{"compound": "lacunar spinel Mo4GaSe8", "system": "biaxial ε∥ = -0.8%, (001) plane", "method": "GGA-PBE", "remark": "doubtful", "density of states within about 0.4 eV of the Fermi level [states/eV per atom]": 0.369}
{"compound": "MoFeIr2B2", "space_group": "Pmn2_1", "system": "biaxial ε∥ = -2%, (010) plane", "method": "GGA-PBEsol", "density of states within about 0.4 eV of the Fermi level [states/eV per atom]": 0.589, "spin polarisation near the Fermi level [%]": -0.47, "largest spin moment on one atom [μB]": 2.063, "energy relative to the unstrained cell [meV/atom]": 10.61, "mean in-plane stress, positive in tension [GPa]": -7.483}
{"compound": "Co2Al13Zn", "space_group": "Amm2", "method": "LAK", "density of states within about 0.4 eV of the Fermi level [states/eV per atom]": 0.472}
{"compound": "AuAlTe2", "space_group": "I4/mcm", "method": "GGA-PBE", "density of states within about 0.4 eV of the Fermi level [states/eV per atom]": 0.463}
{"compound": "TiWAl2Co2", "space_group": "Pm", "method": "WC", "density of states within about 0.4 eV of the Fermi level [states/eV per atom]": 1.065}
{"compound": "MnCrP2", "space_group": "P-6m2", "system": "under 3 GPa pressure", "method": "GGA-PBEsol", "density of states within about 0.4 eV of the Fermi level [states/eV per atom]": 0.655, "largest spin moment on one atom [μB]": 1.074}
{"compound": "ordered PtSe1.75Te0.25", "space_group": "Cm", "method": "LDA", "density of states within about 0.4 eV of the Fermi level [states/eV per atom]": 0.312}
{"compound": "HfW2N3", "space_group": "P2/m", "method": "GGA-PBEsol", "density of states within about 0.4 eV of the Fermi level [states/eV per atom]": 0.512}
{"compound": "Fe2CoNi", "space_group": "P4/mmm", "system": "[001]–[100] shear strain: +4.5%", "method": "GGA-PBEsol", "remark": "doubtful", "density of states within about 0.4 eV of the Fermi level [states/eV per atom]": 1.076, "spin polarisation near the Fermi level [%]": -68.20, "energy relative to the unstrained cell [meV/atom]": 7.934}
{"compound": "WSTe", "space_group": "Pm", "system": "uniaxially strained by -3% along [010]", "method": "PBE+D3(BJ)", "density of states within about 0.4 eV of the Fermi level [states/eV per atom]": 0.329, "energy relative to the unstrained cell [meV/atom]": 8.698, "uniaxial stress, positive in tension [GPa]": -4.156}
{"compound": "Ga3B3N4P2", "space_group": "P3m1", "method": "rev-vdW-DF2", "density of states within about 0.4 eV of the Fermi level [states/eV per atom]": 0.238}
{"compound": "GeBi3GaTe7", "space_group": "P3m1", "method": "vdW-DF2", "density of states within about 0.4 eV of the Fermi level [states/eV per atom]": 0.314}